Computed values

compound	symmetry	case	method	remark	substitution energy [eV]
rhombohedral Mg4Au2Sn	R-3m, No. 166	Pb atom occupying a Sn lattice site (Pb_Sn), 1 in every 4 substituted	DFT-LDA	doubtful: it includes the strain energy of another functional's geometry	0.26
tetragonal TaNi6Ga	P4/mmm, No. 123	W atom occupying a Ta lattice site (W_Ta), 1 in every 4 substituted	PET-OMat-S (machine-learned potential)	-	1.25